## reaction Cu(acac)2* + H* → Cu(acac)* + Hacac* on Al/Cu-terminated θ-CuAl2(101), Hacac: acetylacetone (enol), acac: acetylacetonate
r2SCAN+rVV10//rev-vdW-DF2 results
remark: the same calculation in rev-vdW-DF2 missed its lab check; the path may rise further; the barrier may be far too high, as the path may not begin at the reactant's lowest pose; only an estimate, as no saddle converged
Ea relative to separately adsorbed reactants: 1.50 eV